Computed values

* intermetallic Ta₃Nb₄Mo [Im3̄m]: PET-OMat-S (machine-learned potential) ΔEf -0.01 eV per atom